Computed values

DFT (r2SCAN) predicts that NiPtMo2 in P4/mmm, tetragonal (remark: doubtful) has a density of states N(E) averaged over approximately E_F ± 0.2 eV of 0.860 states/eV per atom and an average electron speed at the Fermi level of 3.100 10⁵ m/s.

hybrid DFT (HSE06) gives NbTa2AsP2 in Amm2, orthorhombic (-1% strain applied along the [001] axis) a density of states N(E) averaged over approximately E_F ± 0.2 eV of 0.132 states/eV per atom, a strain energy of 1.088 meV atom⁻¹ and a tension-positive uniaxial stress of -2.335 GPa.

DFT-PBEsol predicts that ZrRhPtPd in Pmmm has a density of states N(E) averaged over approximately E_F ± 0.2 eV of 0.755 states/eV per atom, an average electron speed at the Fermi level of 3.381 10⁵ m/s, a modulus of rigidity (Hill average) of 110.1 GPa, an aggregate Young's modulus Y (VRH) of 284.6 GPa, a direction-averaged ω_p of 4.365 eV and a (ρλ)_avg over directions of 10.68 10⁻¹⁶ Ω m².

In the lab, Ag (Fm-3m) shows a plasma energy of 9.01 eV. DFT (LDA) gives Ag in Fm-3m a density of states N(E) averaged over approximately E_F ± 0.2 eV of 0.255 states/eV per atom, an average electron speed at the Fermi level of 14.39 10⁵ m/s, a direction-averaged ω_p of 9.365 eV and a (ρλ)_avg over directions of 8.161 10⁻¹⁶ Ω m².